First-principles data

boron nitride (space group Fmm2), freestanding sheet, 4 layers
functional: rev-vdW-DF2
ionization potential: 5.9 eV

Hf2SeSTe2, freestanding sheet
functional: PET-OMat-S (machine-learned potential)
remark: doubtful: the cell and its end members may not have kept one structure
mixing energy relative to isostructural HfSeTe and HfSTe sheets: -0.603 meV atom⁻¹

InGaS2 (space group P63mc), sheet, 2 layers
functional: optB88-vdW
remark: doubtful
ionization potential: 6.3 eV

Al2NP (space group P3m1), (11-20) surface plane, 3.5 Å film
functional: PBE
CBM depth below vacuum: 3.1 eV